Simulation summary

| Formula | Symmetry | Theory | Formation energy from the elements [eV/atom] |
|---|---|---|---|
| WNbCN | #31 | PBEsol | -0.70 |